crystal & space group & case & theory & remark & result \\
\hline
Mn1 Se8 Ti4 & #166 & $\mathrm{P_{Se}}$ defect (3-fold site), substituted fraction x = 1/16 & PBEsol & - & density of states within about 0.4 eV of the Fermi level 0.491 states/eV per atom; spin polarisation near the Fermi level 0.56 %; net spin moment of the cell 8.83 μB; largest spin moment on one atom 4.005 μB \\
Rh5Pt7 & C2/m & Pd substituting for Pt (next to 6 Pt and 6 Rh), 1 in 21 & r2SCAN & - & density of states within about 0.4 eV of the Fermi level 1.536 states/eV per atom \\
cobalt monosilicide & #166 & - & r2SCAN+SOC & - & density of states within about 0.4 eV of the Fermi level 0.497 states/eV per atom; largest spin moment on one atom 0.914 μB; largest orbital moment on one atom, in size 0.017 μB \\
Co1 Ta2 & #140 & $\mathrm{Pd_{Co}}$ defect, substituted fraction x = 1/8 & r2SCAN & doubtful: the average over energy may be far from the value at the Fermi level itself, and can even change the other way & density of states within about 0.4 eV of the Fermi level 0.847 states/eV per atom \\
GdAgCu4 & F-43m & neutral Cu vacancy, 24-atom cell & PBEsol & - & density of states within about 0.4 eV of the Fermi level 0.501 states/eV per atom; spin polarisation near the Fermi level -10.24 %; net spin moment of the cell 28.8 μB; largest spin moment on one atom 7.016 μB \\
Au1 Hf2 N1 & #194 & $\mathrm{Sb_{Au}}$ defect, substituted fraction x = 1/8 & r2SCAN+D3(BJ)-ATM+SOC & - & density of states within about 0.4 eV of the Fermi level 0.376 states/eV per atom \\
distrontium copper trioxide & #71 & $\mathrm{Ag_{Sr}}$ defect, substituted fraction x = 1/10 & r2SCAN & - & density of states within about 0.4 eV of the Fermi level 0.100 states/eV per atom \\
Ca2Cu3ZnGa4 & P-4m2 & neutral Zn-on-Ga antisite (site 1 of 3), 30-atom cell & BEEF-vdW & - & density of states within about 0.4 eV of the Fermi level 0.417 states/eV per atom \\
HfNb3V2N6 & P3m1 & - & HSE03 & - & density of states within about 0.4 eV of the Fermi level 0.230 states/eV per atom \\
In1 O1 Y3 & #194 & neutral $\mathrm{V_{O}}$ defect, 30-atom simulation cell & r2SCAN+rVV10 & - & density of states within about 0.4 eV of the Fermi level 0.858 states/eV per atom \\
TiCu2 & Fd-3m & Co substituting for Cu, 1 in 16 & optB86b-vdW & doubtful & density of states within about 0.4 eV of the Fermi level 1.106 states/eV per atom; spin polarisation near the Fermi level 30.35 %; net spin moment of the cell 12.13 μB; largest spin moment on one atom 1.043 μB \\
Ge3 Sr1 & #139 & $\mathrm{Ga_{Ge}}$ defect (site 2 of 2), substituted fraction x = 1/24 & optB88-vdW & - & density of states within about 0.4 eV of the Fermi level 0.422 states/eV per atom \\